Simulation summary

harmonic transition-state theory on r2SCAN+rVV10//rev-vdW-DF2 predicts that CCC(ads) → C2(ads) + C(ads) on Mo(321) (remark: the same calculation in rev-vdW-DF2 missed its lab check on barriers) has a log10 k_fwd (s⁻¹) at 200 °C of 8.5, a log10 k_fwd (s⁻¹) at 300 °C of 9.3, a log10 k_fwd (s⁻¹) at 400 °C of 9.9 and a lg(k_rev/s⁻¹) at 300 °C, site-normalised, unit coverages of 4.0.
harmonic transition-state theory on rev-vdW-DF2 predicts that the reaction MoH2Cp2* → MoHCp2* + H* on Si-terminated Mo3Si(110) (remark: this method missed its lab check on barriers) has a log10 k_fwd (s⁻¹) at 200 °C of 9.8, a log10 k_fwd (s⁻¹) at 300 °C of 10.5, a log10 k_fwd (s⁻¹) at 400 °C of 11.1, a lg(k_rev/s⁻¹) at 300 °C, site-normalised, unit coverages of 10.3 and a log10 of the reactive uptake coefficient per gas-surface collision at T = 300 °C of 0.0.
harmonic transition-state theory on optB88-vdW//rev-vdW-DF2 predicts that the reaction CH3C(C)CH2* + O* → CH3C(C)CH* + OH* on the W(110) surface (remark: the same calculation in rev-vdW-DF2 missed its lab check on barriers) has a log10 of the forward rate constant in site⁻¹ s⁻¹ at 200 °C and unit coverages of 0.4, a log10 of the forward rate constant in site⁻¹ s⁻¹ at 300 °C and unit coverages of 2.6, a log10 of the forward rate constant in site⁻¹ s⁻¹ at 400 °C and unit coverages of 4.2 and a lg(k_rev/s⁻¹) at 300 °C, site-normalised, unit coverages of 8.6.
harmonic transition-state theory on optB88-vdW//rev-vdW-DF2 gives Co(CH2CHCH)(CO)3(a) → Co(CO)3(a) + CH2CHCH(a) on the cobalt (0001) surface (remark: the same calculation in rev-vdW-DF2 missed its lab check on barriers; the saddle is mainly another motion than the bond's breaking) a log10 k_fwd (s⁻¹) at 200 °C of 10.9, a log10 k_fwd (s⁻¹) at 300 °C of 11.4 and a log10 k_fwd (s⁻¹) at 400 °C of 11.7.
harmonic transition-state theory on r2SCAN+rVV10//rev-vdW-DF2 gives the reaction NbBr5* + SiH3* → NbBr4* + SiH3Br* on Si-terminated NbSi2(10-12) (remark: the same calculation in rev-vdW-DF2 missed its lab check on barriers; the surface itself rearranges; the barrier may be too low, as DFT didn't follow the whole path) a log10 of the forward rate constant in site⁻¹ s⁻¹ at 200 °C and unit coverages of 5.4, a log10 of the forward rate constant in site⁻¹ s⁻¹ at 300 °C and unit coverages of 6.7, a log10 of the forward rate constant in site⁻¹ s⁻¹ at 400 °C and unit coverages of 7.6 and a lg(k_rev/s⁻¹) at 300 °C, site-normalised, unit coverages of 4.0.
harmonic transition-state theory on rev-vdW-DF2 predicts that SiF3CH3(ads) → SiF2CH3(ads) + F(ads) on Si-terminated CoSi2(111) (remark: this method missed its lab check on barriers) has a log10 k_fwd (s⁻¹) at 200 °C of 0.4, a log10 k_fwd (s⁻¹) at 300 °C of 2.4, a log10 k_fwd (s⁻¹) at 400 °C of 3.8, a lg(k_rev/s⁻¹) at 300 °C, site-normalised, unit coverages of 1.6 and a log10 of the reactive uptake coefficient per gas-surface collision at T = 300 °C of -10.9.
harmonic transition-state theory on r2SCAN+rVV10//rev-vdW-DF2 gives Al(CH3)2Cl* + IrF6* -> Al(CH3)2ClF* + IrF5* on Al/Ir-terminated IrAl (110) (remark: the same calculation in rev-vdW-DF2 missed its lab check on barriers; the surface itself rearranges; further bonds break past the saddle) a log10 of the forward rate constant in site⁻¹ s⁻¹ at 200 °C and unit coverages of 10.2, a log10 of the forward rate constant in site⁻¹ s⁻¹ at 300 °C and unit coverages of 10.7 and a log10 of the forward rate constant in site⁻¹ s⁻¹ at 400 °C and unit coverages of 11.0.
harmonic transition-state theory on r2SCAN+rVV10//rev-vdW-DF2 gives the reaction PtCl2(CO)* → PtCl(CO)* + Cl* on Si-terminated PtSi(011) (axes b < a < c) (remark: the same calculation in rev-vdW-DF2 missed its lab check on barriers; the saddle is mainly another motion than the bond's breaking; further bonds break past the saddle) a log10 k_fwd (s⁻¹) at 200 °C of 12.2, a log10 k_fwd (s⁻¹) at 300 °C of 12.2, a log10 k_fwd (s⁻¹) at 400 °C of 12.2 and a lg(k_rev/s⁻¹) at 300 °C, site-normalised, unit coverages of -0.5.
harmonic transition-state theory on optB88-vdW//rev-vdW-DF2 predicts that SiBrI(ads) → SiBr(ads) + I(ads) on Si-terminated TaSi2(10-12) (remark: the same calculation in rev-vdW-DF2 missed its lab check on barriers) has a log10 k_fwd (s⁻¹) at 200 °C of 12.3, a log10 k_fwd (s⁻¹) at 300 °C of 12.4 and a log10 k_fwd (s⁻¹) at 400 °C of 12.4.
harmonic transition-state theory on r2SCAN+rVV10//rev-vdW-DF2 gives the reaction Rh(PF3)* → Rh* + PF3* on Si-terminated MnP-type RhSi(011) (axes b < a < c) (remark: the same calculation in rev-vdW-DF2 missed its lab check on barriers) a log10 k_fwd (s⁻¹) at 200 °C of -4.4, a log10 k_fwd (s⁻¹) at 300 °C of -1.4, a log10 k_fwd (s⁻¹) at 400 °C of 0.6 and a lg(k_rev/s⁻¹) at 300 °C, site-normalised, unit coverages of 5.3.
harmonic transition-state theory on rev-vdW-DF2 gives the reaction Ti(CH3CH(CH3)O)2(NH)* → Ti(CH3CH(CH3)O)2* + NH* on N/Ti-terminated TiN(100) (remark: this method missed its lab check on barriers) a log10 k_fwd (s⁻¹) at 200 °C of -13.3, a log10 k_fwd (s⁻¹) at 300 °C of -8.9, a log10 k_fwd (s⁻¹) at 400 °C of -5.8 and a lg(k_rev/s⁻¹) at 300 °C, site-normalised, unit coverages of 6.6.
harmonic transition-state theory on rev-vdW-DF2 predicts that TiBr4* + H* → TiBr3* + HBr* on Al-terminated Al3Ti(110) (remark: this method missed its lab check on barriers; the program warned about an electronic state; only an estimate, as no saddle converged) has a log10 of the forward rate constant in site⁻¹ s⁻¹ at 200 °C and unit coverages of -3.1, a log10 of the forward rate constant in site⁻¹ s⁻¹ at 300 °C and unit coverages of -0.1, a log10 of the forward rate constant in site⁻¹ s⁻¹ at 400 °C and unit coverages of 2.1 and a lg(k_rev/s⁻¹) at 300 °C, site-normalised, unit coverages of 11.8.